First-principles data

amorphous multicomponent oxide with In, Ga and Zn cations in a mole ratio of 3:2:1, O atom (bonded to 2 In and 1 Ga at 1.83 to 2.17 Å), quenched sample no. 1, free of defects by LAK on r²SCAN geometries (remark: such values missed their lab check; a learned potential made the glass) => quadrupole coupling C_Q of ¹⁷O 4.60 MHz
amorphous SiO2 with 4.1 OH per nm², reaction O-H* + Ru(EtCp)(NC4H4) → O-Ru(EtCp)* + pyrrole (Ru(EtCp)(NC4H4) = (ethylcyclopentadienyl)(pyrrolyl)ruthenium) at a full inhibitor layer of bis(dimethylamino)dimethylsilane (bound by SiMe2(NMe2)2 + H* → SiC4H12N* + C2H7N; 2.1 per nm²), less one molecule per cell,, 1.45 nm² cell, gas at 10 Pa by transition-state theory on rev-vdW-DF2//r²SCAN+rVV10 (remark: not checked against measurements; no saddle was found; one patch of a glass that a learned potential made; the products lie above the transition state; the reference layer relaxed to a lower form; the slab has a lower form; with estimated vibrations) => log10 of the reaction probability per collision (250 °C) -11.1
transition state of the gas-phase abstraction Cu(iPr-amd) + H → Cu(CH3CH(CH2)NC(CH3)NCH(CH3)CH3) + H2, doublet path; iPr-amd: N,N'-diisopropylacetamidinate by ωB97X-D3(BJ) => C-H distance (breaking bond) 1.65 Å, C-H Mayer bond order (breaking bond) 0.28, H-H distance (forming bond) 1.09 Å, H-H Mayer bond order (forming bond) 0.32
gas-phase reaction TaI4 → TaI3 + I by a collision-limit estimate on PBE0-D3(BJ) (remark: not checked against measurements) => log10 of an upper bound on the high-pressure rate constant in s⁻¹ (200 °C) -15.7, log10 of an upper bound on the high-pressure rate constant in s⁻¹ (300 °C) -9.9, log10 of an upper bound on the high-pressure rate constant in s⁻¹ (400 °C) -5.8
cubic MgIn3 [Pm-3m, No. 221], single-crystalline, (111) top surface, I ∥ [10-1], specularity parameter p = 0 at all surfaces by r²SCAN + a Boltzmann size-effect model (remark: not checked against measurements; its bulk resistivity comes from a calculation that missed its lab check) => thin-film resistivity at 295 K (5 nm thick) 16.1 μΩ cm, thin-film resistivity at 295 K (10 nm thick) 12.3 μΩ cm, thin-film resistivity at 295 K (20 nm thick) 10.2 μΩ cm
monoclinic HfO2 [P21/c], Mo on Hf's site, charge -1, spin 3/2, about C1 symmetry, nucleus: O with 3 Hf at 2.12 to 2.24 Å and 1 Mo at 2.23 Å, 2.23 Å from the atom with the most spin by DFT-HSE06 => net p spin on the atom (in its PAW sphere) 0.017 electrons
bond cleavage in Mo(NH2)Cl5* yielding Mo(NH2)Cl4* and Cl* on the Mo/N-terminated (001) facet of β-phase Mo2N by harmonic transition-state theory on r²SCAN+rVV10//rev-vdW-DF2 (remark: the same calculation in rev-vdW-DF2 missed its lab check on barriers; may include the slab's own magnetism) => log10 of the forward rate constant in s⁻¹ (200 °C) 10.7, log10 of the forward rate constant in s⁻¹ (300 °C) 11.2, log10 of the forward rate constant in s⁻¹ (400 °C) 11.5, log10 of the backward rate constant in s⁻¹ (300 °C, per site at unit coverages) -15.5
gas-phase oxidative addition of H2 to RhCl(PF3)2 to form RhH2Cl(PF3)2 by PBE0-D3(BJ)//ωB97X-D3(BJ) (remark: the same calculation in ωB97M-V missed its lab check on transition metals' reaction enthalpies) => reaction enthalpy at 298 K -38.5 kJ/mol
the aqueous cleavage of the Si-C bond of Si(OH)3-CH2SiH3 (a cluster model of SiC or SiCO) by H3PO4, 3 further explicit waters, etchant at 1 mol/L, dissociative path by ωB97M-V/SMD//B3LYP-D4 (remark: this method missed its lab check) => gas-phase electronic part of the Gibbs energy barrier at 25 °C 1.6 kJ/mol, continuum solvation part of the Gibbs energy barrier at 25 °C 76.1 kJ/mol, zero-point part of the Gibbs energy barrier at 25 °C 11.3 kJ/mol, thermal enthalpy part of the Gibbs energy barrier at 25 °C -2.9 kJ/mol, entropic (-TΔS) part of the Gibbs energy barrier at 25 °C 61.4 kJ/mol
polar dissociation of an isolated SF2Cl molecule to SF2⁺ and Cl⁻ by electron impact by CCSD(T)//ωB97X-D3(BJ) (remark: not checked against measurements) => thermochemical threshold energy at 0 K 7.46 eV
Rh thermal ALD on Rh(111) with RhH(PF3)4 as the precursor and H2O2 as the co-reactant, doses: 10 Pa for 2 s then 100 Pa for 10 s, with 5 s purges by a mean-field microkinetic model on optB88-vdW//rev-vdW-DF2 (worse than guessing on published processes) (remark: this model missed its lab check; no growth of Rh, with solid RhO2 favoured; that may be false, as this functional puts deposition too far uphill; the precursor alone deposits more if its residues can form a compound) => net Rh growth per cycle (200 °C) 0.034 atoms/nm², net Rh growth per cycle (300 °C) 0.026 atoms/nm², net Rh growth per cycle (400 °C) 0.027 atoms/nm²
the gas-phase reaction SiCl3(NHEt) → SiHCl3 + HN=CHMe by transition-state theory on ωB97M-V//PBE0-D3(BJ) (remark: not checked against measurements) => log10 of the high-pressure rate constant in s⁻¹ (200 °C) -20.4, log10 of the high-pressure rate constant in s⁻¹ (300 °C) -14.6, log10 of the high-pressure rate constant in s⁻¹ (400 °C) -10.5
the reaction CH2CH* + O* → CH2C* + OH* on Ir(111) by optB88-vdW//rev-vdW-DF2 (remark: not checked against measurements) => reaction energy (each species adsorbed separately) -0.14 eV
cyclo[CCCHCHCH] adsorbed on Si-terminated C49-TiSi2(021) (axes a < c < b) by rev-vdW-DF2 => shortest bond from adsorbate C to surface Si 1.90 Å, shortest bond from adsorbate C to surface Ti 2.43 Å, longest C-C bond length within the adsorbate 1.51 Å, longest C-H bond length within the adsorbate 1.10 Å
GaAs (space group F-43m) doped with 3.4×10²⁰ cm⁻³ O occupying 1.56% of the As sublattice, periodic dopants in charge state q = 0, undoped lattice parameters from r2SCAN, w/o SOC by TASK on r²SCAN geometries (remark: not checked against measurements) => shift of the valence band edge on doping (aligned at the host's cores) -0.035 eV, spectral weight kept by the valence band edge 96 %, share of the valence band edge on O 0.4 %
InGaZnO4 (amorphous, low density, 5.53 g/cm³), O atom (neighbours Zn at 2.09 Å (which has 4 O), In at 2.28 Å (6 O), In at 2.30 Å (6 O), In at 2.40 Å (5 O), In at 2.46 Å (5 O); H at 2.10 Å; 2.1 Å from the defect) with the most spin in its sphere at interstitial H (charge 0; as H on metal; nearest metals Zn at 1.8 Å, In at 2.2 Å, In at 3.0 Å, Zn at 3.1 Å and Zn at 3.3 Å) by DFT-r2SCAN (remark: a learned potential made the glass; the structure isn't a minimum in HSE06; this form is never the stable one in HSE06) => isotropic ¹⁷O hyperfine coupling -77.0 MHz, principal ¹⁷O hyperfine value (smallest in size) -29.0 MHz, principal ¹⁷O hyperfine value (middle in size) -30.0 MHz, principal ¹⁷O hyperfine value (largest in size) -171 MHz
dimer-reconstructed Si(100)-(2×1) surface with each dimer atom capped by one H, etch step (*Ge)(*Si)(*SiH)SiH + H2O2(g) → (*Si)(*SiH)SiH(OH) + *Ge(OH) (H2O2 breaking the Si-Ge back bond; Ge in place of one of the site's Si neighbours), periodic surface cell, 1.18 nm² in area by HSE06-D3(BJ)//r²SCAN+rVV10 (remark: not checked against measurements) => adsorption energy before reaction (negative if bound) -0.27 eV, reaction energy (from the separated reactants to the product) -3.51 eV
gallium(III) arsenide, calcium replacing gallium, N_defect = 1e20 cm^-3, charge state -1, free-carrier scattering omitted by r²SCAN + T-matrix and Boltzmann transport (remark: this method missed its lab check on dopants that give free carriers; the defect's scattering is probably a little low) => lattice thermal conductivity at 300 K (with only the defect's force-constant change) 20.2 W/(m K)
zinc blende AlN doped with 50% Cr on the cation sites, zero pressure, one Al24Cr24N48 SQS by DFT-r2SCAN (remark: not checked against measurements; an electronic state is unsure) => lattice constant a 4.421 Å
the gas-phase dissociative ionization e⁻ + c-C2H4O → C2H3O⁺ (SMILES [CH]1CO1) + H + 2 e⁻, parent molecule: ethylene oxide by r²SCAN-D4//ωB97X-D3(BJ) => thermochemical threshold energy at 0 K 11.94 eV
elementary step AlH3Cl* → AlH3* + Cl* on the Al-terminated (110) surface of γ-TiAl by rev-vdW-DF2 (remark: the saddle has no imaginary mode on a rigid slab) => Al-Cl distance in the transition state (breaking bond) 2.64 Å, net Bader charge on the adsorbate in the transition state -1.66 e, zero-point correction to the forward barrier -0.03 eV
reaction RuO(OH)* → RuO2* + H* on Ru/Si-terminated CsCl-type RuSi(110) by rev-vdW-DF2 => O-H distance in the transition state (breaking bond) 1.45 Å, magnitude of the transition state's imaginary frequency (rigid slab) 1152 cm-1, net Bader charge on the adsorbate in the transition state -1.08 e, zero-point correction to the forward barrier -0.19 eV
reaction Al(hfac)Cl* → AlCl* + hfac* on Al-terminated θ-CuAl2(001), hfac: hexafluoroacetylacetonate by optB88-vdW//rev-vdW-DF2 (remark: the same calculation in rev-vdW-DF2 missed its lab check; DFT didn't follow the whole path) => activation barrier from the adsorbed reactant 0.83 eV
gas-phase ion-pair formation e⁻ + P(iPr)Cl2 → PCl2⁻ + iPr⁺ + e⁻ by B2GP-PLYP-D3(BJ)//ωB97X-D3(BJ) (remark: not checked against measurements) => thermochemical threshold energy at 0 K 8.56 eV
corundum (aluminium oxide), carbon interstitial, net spin moment: 1 μB for charge +1, 0 μB for charge 0, metastable defect configuration for charge +1 by HISS (remark: one charge is never the lowest (negative U); such values missed their lab check) => vertical emission energy if radiative (electron capture at charge +1) 3.54 eV, vertical photoionization energy (electron release from charge 0) 6.72 eV, vertical emission energy if radiative (hole capture at charge 0) 2.73 eV, vertical photoionization energy (hole release from charge +1) 5.90 eV
aqueous-phase cathodic half-reaction [Co(OH)2(H2O)4]⁺ + H⁺ + e⁻ → [Co(OH)(H2O)5]⁺ by ωB97M-V/SMD//B3LYP-D4 with no outer waters (remark: this method missed its lab check; the method's mean absolute error on like measurements is 0.49 V) => standard reduction potential vs SHE 1.93 V
amorphous multicomponent oxide with In, Ga and Zn cations in a mole ratio of 1:3:6, Zn atom (bonded to 5 O; to 4 O without the defect; 3.86 Å from the defect) at an O vacancy holding one H (charge -1; as H on metal; the missing O was bonded to 2 Ga and 2 Zn; nearest metals Ga at 1.8 Å, Ga at 2.2 Å, Zn at 2.4 Å, Zn at 2.6 Å and Zn at 2.9 Å) by HSE06 on r²SCAN geometries (remark: such values missed their lab check; a learned potential made the glass; metals trap two of the electrons, and in HSE06 such forms are almost never as stable as charge +1) => quadrupole coupling C_Q of ⁶⁷Zn 19.1 MHz
gas-phase dissociative ionization e⁻ + InMe(OH) → In(OH) + CH3⁺ + 2 e⁻ by B2GP-PLYP-D3(BJ)//ωB97X-D3(BJ) (remark: not checked against measurements) => thermochemical threshold energy at 0 K 10.32 eV
cubic boron nitride [F-43m, No. 216], nitrogen vacancy, charge +1, atom: N with 4 B at 1.52 to 1.59 Å, 2.5 Å from the defect by PBEsol ΔSCF on r²SCAN geometries (remark: such values missed their lab check) => core-level N 1s binding-energy shift (relative to the perfect crystal) 0.74 eV
CHCCCH* → CHCCC* + H* on Ru(10-15) by rev-vdW-DF2 (remark: not checked against measurements) => reaction energy (each species adsorbed separately) -0.04 eV
MoCl adsorbed on Cl-precovered Mo(321) with 7.2 Cl atoms per nm², slab area 1.11 × 10⁻¹⁴ cm² per cell by rev-vdW-DF2 (remark: the layer rearranges into a higher form than its reference, and a lower one may exist; an adsorbed state may be short-lived) => net Bader charge on the adsorbate -0.33 e, work function change on adsorption -0.15 eV, highest harmonic wavenumber of the adsorbate 282 cm-1
aqueous [VCl6]⁻, octahedral, singlet by B3LYP-D4/C-PCM with no outer waters => zero-point energy 18.5 kJ/mol, harmonic wavenumber of the symmetric stretch of the bonds to V 340 cm-1, coordination number of V 6